* SrPbTi$_2$O$_6$ (space group I-42m, #121): LDA (remark: doubtful) hole mass (harmonic mean over directions) 1.000 m_e
* PdSeO$_3$ (space group P2$_1$/m, #11), atomically thin sheet, 2L: optB88-vdW hole mass (harmonic mean over directions) 1.785 m_e
* GaAlPN (space group I212121): optB88-vdW hole mass (harmonic mean over directions) 1.623 m_e
* MgTiO$_3$ (space group C2/m, #12): PBE hole mass (harmonic mean over directions) 2.642 m_e, shear modulus (Hill average) 35.59 GPa, Young's modulus (Hill average) 96.70 GPa, Poisson's ratio (Hill average) 0.358, longitudinal speed of sound in a polycrystal 6.786 km/s [expt.: MgTiO3 (ilmenite structure, R-3): longitudinal speed of sound = 8.38 km/s (polycrystal)]
* rhombohedral CrCl$_3$, atomically thin sheet, 2L: r2SCAN+rVV10 hole mass (harmonic mean over directions) 2.561 m_e, largest spin moment on one atom 2.954 μB
* 2H-WSSe (space group P63mc), sheet, 2 layers: r²SCAN hole mass (harmonic mean over directions) 1.175 m_e
* Ba$_2$SrSn$_3$O$_9$ (space group P-3m1, #164): r²SCAN (remark: doubtful) hole mass (harmonic mean over directions) 1.030 m_e
* ordered As$_2$S$_{1.5}$Se$_{1.5}$ (space group Cm, #8): GLLB-SC (remark: doubtful) hole mass (harmonic mean over directions) 0.762 m_e
* LiSrAl$_2$InP$_4$ (space group P-42m, #111): PBEsol hole mass (harmonic mean over directions) 1.446 m_e
* ordered Mg$_{0.5}$Zn$_{0.5}$SiO$_3$ (space group Cm, #8): PBEsol (remark: doubtful) hole mass (harmonic mean over directions) 2.056 m_e
* half-Heusler YNiSb: r2SCAN+rVV10 hole mass (harmonic mean over directions) 0.232 m_e
* 3R-MoSe$_2$ (space group R3m, #160), atomically thin sheet, 1 layer thick: LDA hole mass (harmonic mean over directions) 0.662 m_e
* SbPO4 (space group P21/m), sheet, 2 layers: PBE+D4 (remark: doubtful) hole mass (harmonic mean over directions) 1.651 m_e
* Mg$_5$Cd$_2$Se$_7$ (space group Immm, #71): PBEsol (remark: doubtful) hole mass (harmonic mean over directions) 0.862 m_e
* RbLuOS (space group R3m, #160): r²SCAN (remark: doubtful) hole mass (harmonic mean over directions) 0.607 m_e
* AlCl₃ (aluminum chloride) (space group C2/m), two-dimensional structure, thickness 1 layer: optB88-vdW (remark: doubtful) hole mass (harmonic mean over directions) 1.965 m_e